{"compound": "HgLaPt4(20-21) slab", "space_group": "P63mc", "method": "r2SCAN", "surface energy σ [J m-2]": 1.28}
{"compound": "Br3Sb", "space_group": "R-3", "method": "HSE06", "calculated min. direct gap [eV]": 3.36, "calculated E_g (with SOC) [eV]": 3.19}